At the r2SCAN shifted to the HSE06 gap level, Y5La11O24 (No. 5) shows a refractive index n (λ → ∞) of 1.93, a high-frequency dielectric constant ε_∞ of 3.73, a n(589 nm) of 1.97, a long-wavelength refractive-index anisotropy of 0.002, a refractive-index anisotropy at 589 nm of 0.003 and an Abbe no. of 38. At the r²SCAN level, Li7OF5 (No. 63) shows a V/N of 8.1 Å³/atom. At the r2SCAN+rVV10 shifted to the HSE06 gap level, TcCs2IBr5 (No. 107) shows a calculated blueshift of the absorption onset from the bandgap of 0.18 eV, an E_onset (direct absorption, α = 10/μm) of 2.74 eV, a linear absorption coefficient (direct transitions, 589 nm) of 0.00 per μm and a theoretical maximum power conversion efficiency of a 0.5 μm thick solar cell from direct absorption of 10.7 %. At the r²SCAN level, Au2MgScSi2 (No. 187) shows a shear modulus G of 59.3 GPa, a Young's modulus of elasticity of 151 GPa, a Poisson's coefficient ν of 0.27, a ρ_calc of 8.22 g/cm³, a bulk modulus of elasticity of 108 GPa and a universal elastic anisotropy (A_U) of 0.14. At the r²SCAN level, NaTl2IrF6 (Fm-3m) shows a mean Bader charge on sodium atoms of 0.91 e, a mean Bader charge on thallium atoms of 0.89 e, a mean Bader charge on iridium atoms of 1.70 e and a mean Bader charge on fluorine atoms of -0.73 e. According to r²SCAN, NiRh2 (P4/nmm) has a L* of 91, an a* of 1, a color parameter b* of 2 and a chroma in the CIE L*a*b* colour space of 2. At the r2SCAN+rVV10 level, C13H17FO2 (No. 5) shows a mean C Bader volume of 9.4 Å³, a mean H Bader volume of 6.4 Å³, a mean O Bader volume of 14.7 Å³ and a mean F Bader volume of 16.2 Å³. According to r2SCAN+U, SrCuS2O8 (No. 2) has a mean Cu spin magnetic moment including the spin polarization it induces of 1 μB. At the r²SCAN level, Al3Zr3Sc2 (No. 6) shows a NN Zr–Al separation of 2.88 angstrom, a minimum Zr–Zr interatomic distance of 2.89 angstrom and a NN Sc–Al separation of 2.90 angstrom. According to r²SCAN, Au2PdSr (No. 166) has a real relative permittivity (n² − k²) at 633 nm of -5.4 and an imaginary part of the dielectric constant at a wavelength of 633 nm of 13. According to r²SCAN, MgZr4Zn (P4/mmm) has a V/N of 21.9 Å³/atom. According to r2SCAN+rVV10 shifted to the HSE06 gap, NaKSe5 (No. 8) has a refractive index n (λ → ∞) of 3.07, a high-frequency dielectric constant ε_∞ of 9.45, a n(589 nm) of 3.97, a long-wavelength refractive-index anisotropy of 0.607, a refractive-index anisotropy at 589 nm of 1.248 and an E_onset (direct absorption, α = 1/μm) of 1.68 eV. At the r²SCAN level, ZnPd9Ti2 (No. 123) shows a NN Ti–Pd separation of 2.67 angstrom, a minimum Pd–Pd interatomic distance of 2.73 angstrom and a NN Pd–Zn separation of 2.76 angstrom. At the r2SCAN+rVV10 level, CsAcVS4 (P21/m) shows an electric field gradient V_zz at V of -8.36 ×10²¹ V/m², an EFG asymmetry parameter η at the V site of 0.23, a magnitude of the V quadrupole coupling constant of 10.5 MHz and a position of the highest-frequency peak in the vanadium NQR spectrum of 2.24 MHz. According to r2SCAN shifted to the HSE06 gap, ZnAg2SiO4 (No. 7) has a calculated blueshift of the absorption onset from the bandgap of 0.37 eV, an E_onset (direct absorption, α = 10/μm) of 4.78 eV, a linear absorption coefficient (direct transitions, 589 nm) of 0.00 per μm and a theoretical maximum power conversion efficiency of a 0.5 μm thick solar cell from direct absorption of 10.2 %. According to r2SCAN+rVV10 shifted to the HSE06 gap, Cs2RbRhO2 (Pnnm) has an index of refraction along a at a wavelength of 589 nm of 2.14, a n (E ∥ b, λ = 589 nm) of 2.28 and a refractive index for 589 nm light polarised parallel to the c-axis of 2.26. According to r2SCAN+rVV10, Sn3Na2I8 (No. 12) has a mean Na Bader volume of 10.2 Å³, a mean Sn Bader volume of 25.3 Å³ and a mean I Bader volume of 51.8 Å³. Measurements on Al2Ba3N4 (orthorhombic, Pnna) find a density of 5.457 g/cm³ (single crystal, calculated from lattice parameters). According to r²SCAN, Al2Ba3N4 (No. 15) has a convex hull distance ΔE_hull of 91 meV atom⁻¹, a cohesive energy per atom of 4.64 eV/atom and a ρ_calc of 5.51 g/cm³. According to r²SCAN, SnRhYb (No. 189) (remark: metallic, and in good metals electrons carry most of the heat) has a K/G of 3.16, a longitudinal wave speed c_L of 3.71 km s⁻¹, a S-wave velocity V_S of 1.75 km s⁻¹, a Debye-averaged speed of sound of 1.97 km s⁻¹, a T_Debye of 213 K and a glass limit of κ_lat of 0.53 W/(m·K). According to r²SCAN, Ca3Pt3Al8 (C2/m) has an elastic stiffness constant C44 of 59.9 GPa, an elastic stiffness constant C55 of 30.4 GPa, an elastic stiffness constant C66 of 49.1 GPa, an elastic stiffness constant C15 of 2.5 GPa, an elastic stiffness constant C25 of -19.2 GPa and an elastic stiffness constant C35 of 6.7 GPa. According to r2SCAN+rVV10, BaMn2Sb2 (I4/mmm) has a total magnetic moment per atom of 0.00 Bohr magnetons per atom. According to r2SCAN+U, MoInSr2O6 (No. 14) has a K/G of 2.22, a longitudinal wave speed c_L of 6.44 km s⁻¹, a S-wave velocity V_S of 3.41 km s⁻¹, a Debye-averaged speed of sound of 3.81 km s⁻¹, a T_Debye of 479 K and a glass limit of κ_lat of 1.3 W/(m·K). According to r²SCAN, FeTaY (No. 129) has a wavelength at the reflectance minimum of 610 nm and a dip reflectivity R_dip of 48 %. According to r2SCAN+rVV10, C9H11FN2O3 (P-1) has a V/N of 8.5 Å³/atom. At the HSE06 level, DyAsTe (Pnma) (remark: 4f levels left out) shows a calculated energy band gap of 0.53 eV. At the r2SCAN+rVV10 level, Nb3BaTe3 (No. 11) shows a per-atom electron population of the occupied Ba(5p) states of 6.0, an occupied Ba 5p band center relative to the Fermi level of -14.15 eV, a per-atom electron population of the occupied Nb(4d) states of 4.3, an occupied Nb 4d band center relative to the Fermi level of -1.99 eV, a per-atom electron population of the occupied Te(5s) states of 1.7 and an occupied Te 5s band center relative to the Fermi level of -11.66 eV. At the r²SCAN level, AgRhBa5 (No. 11) shows a mean Bader charge on barium atoms of 0.72 e, a mean Bader charge on rhodium atoms of -1.89 e and a mean Bader charge on silver atoms of -1.73 e. According to r²SCAN, HfCoNi2 (P4/mmm) has a total magnetic moment per atom of 0.20 Bohr magnetons per atom. According to r²SCAN, Al2Cu2PtNiHf2 (No. 115) has a DOS at E_F with SOC of 0.37 per eV per atom and a SOC-corrected cohesive energy of 5.24 eV/atom. At the HSE06 level, Li2PbCeSe4 (P2/m) shows a calculated minimum vertical gap between the valence and conduction bands of 1.01 eV, a calculated E_g^SOC of 0.78 eV and a calculated minimum direct band gap with spin-orbit coupling of 0.87 eV. According to r²SCAN, CsK2MnH6 (I4/mmm) has a NN Mn–H separation of 1.65 angstrom, a NN K–H separation of 2.65 angstrom and a NN Cs–H separation of 2.97 angstrom. At the r2SCAN+rVV10 level, CmPSe4 (No. 2) shows a M_tot of 0.00 μB per formula unit.